DFT results

Task: estimate the LAK on r2SCAN geometries result for an O atom (bonded to 1 In, 1 Ga and 2 Zn; 2.80 Å from the defect) at an O vacancy holding two H (charge +2; as one H on metal and a hydroxyl; the missing O was bonded to 2 In, 1 Ga and 1 Zn; nearest metals In at 2.0 Å, Zn at 2.1 Å, Ga at 2.3 Å, In at 2.8 Å and Zn at 3.2 Å) in amorphous InGaZnO4 (remark: such values missed their lab check; a learned potential made the glass; the sign means little, as η is near 1).
Answer: nuclear quadrupole coupling constant C_Q of ¹⁷O -2.17 MHz